{"compound": "Zn4SeS3", "space_group": "R3m", "system": "S on Zn's site, site 3a at 0 0 0.5, in the growth that favours it most", "method": "r²SCAN with HSE06 band edges", "remark": "further charges may be stable", "formation energy with the Fermi level at midgap [eV]": 2.85}